Within harmonic transition-state theory on optB88-vdW//rev-vdW-DF2, the reaction Ru(cymene)(tmm)* → Ru(cyclo[C(CH(CH3)2)CHCHC(CH2)CHCH])(tmm)* + H* on Ru(0001) precovered with 5.0 O per nm² (1.59 nm² cell, cymene: p-cymene, tmm: trimethylenemethane) (remark: the same calculation in rev-vdW-DF2 missed its lab check on clean surfaces' barriers; may be too fast, as any rise to the separated fragments isn't counted) is found to have a log10 k_fwd (s⁻¹) at 200 °C of 7.3, a log10 k_fwd (s⁻¹) at 300 °C of 8.3 and a log10 k_fwd (s⁻¹) at 400 °C of 9.1.
the reaction Rh(acac)(cod)* → Rh(cod)* + acac* on Rh(111) precovered with 5.1 O per nm² (1.57 nm² cell, acac: acetylacetonate, cod: 1,5-cyclooctadiene) was studied in harmonic transition-state theory on optB88-vdW//rev-vdW-DF2 (remark: the same calculation in rev-vdW-DF2 missed its lab check on clean surfaces' barriers; DFT didn't follow the whole path; may be too fast, as any rise to the separated fragments isn't counted), where its log10 k_fwd (s⁻¹) at 200 °C equals 11.4, its log10 k_fwd (s⁻¹) at 300 °C equals 12.0, its log10 k_fwd (s⁻¹) at 400 °C equals 12.4 and its log10 of the reactive sticking coefficient at 300 °C, neglecting site blocking by the layer equals 0.0.